Computed values

BaSrZnTeO₆ in Cm
functional: HISS
remark: doubtful: it includes the strain energy of another functional's geometry
formation energy referenced to the C2/m phases of Sr₂ZnTeO₆ and Ba₂ZnTeO₆: 12.20 meV per atom